| compound | space group | theory | ΔH_f [eV per atom] |
|---|---|---|---|
| rhombohedral ordered Sr2NBr0.5I0.5 | R-3m | r2SCAN+SOC | -1.5 |